Simulation summary

Mn2GaAl2Ge [P4mm] by DFT-PBE -> DOS within ~0.4 eV of E_F 0.387 states/eV per atom, spin polarisation of the electronic states near the Fermi level -10.33 %, maximum local spin moment 1.987 Bohr magnetons
Ta2NbCN2 [Amm2] by PW91 (remark: doubtful: the average over energy may be far from the value at the Fermi level itself, and can even change the other way) -> DOS within ~0.4 eV of E_F 0.240 states/eV per atom
WMo2 [P-3m1] by DFT-PBEsol -> DOS within ~0.4 eV of E_F 0.601 states/eV per atom
TaNbC [P3m1], Pb_Ta, with 25% lead by DFT-PBE -> DOS within ~0.4 eV of E_F 0.399 states/eV per atom
tetragonal tungsten disilicide, at a (001) biaxial strain of -0.5% by PW91 -> DOS within ~0.4 eV of E_F 0.131 states/eV per atom
ordered Hf0.5Ti0.5 [Cm], V_Hf^× (site 3 of 3), supercell of 36 atoms by DFT-PBEsol (remark: doubtful: the average over energy may be far from the value at the Fermi level itself, and can even change the other way) -> DOS within ~0.4 eV of E_F 1.194 states/eV per atom
TaNbWRu9 [P3m1] by DFT-PBEsol -> DOS within ~0.4 eV of E_F 1.023 states/eV per atom, E_mix (ref. TaNb2Ru9 and TaW2Ru9, both P-3m1) -1.162 meV atom⁻¹
HfNbS4 [P-3m1], Sb substituting for Nb, 1 in 4 by DFT-PBE -> DOS within ~0.4 eV of E_F 0.238 states/eV per atom
Mg4PbP2As2 [P4/mmm], Pb_As^× (8-fold site), supercell of 36 atoms by DFT-PBEsol (remark: doubtful) -> DOS within ~0.4 eV of E_F 0.478 states/eV per atom
Ga2NP [P3m1], S_P, 1-in-9 replacement by DFT (LDA) -> DOS within ~0.4 eV of E_F 0.062 states/eV per atom
MnFeNi6 [Fm-3m] by DFT (LDA) -> DOS within ~0.4 eV of E_F 0.833 states/eV per atom, spin polarisation of the electronic states near the Fermi level -26.53 %, maximum local spin moment 3.333 Bohr magnetons
1T-TiSe2 [P-3m1], S substituting for Se, 1 in 18 by r2SCAN+D3(BJ) -> DOS within ~0.4 eV of E_F 0.231 states/eV per atom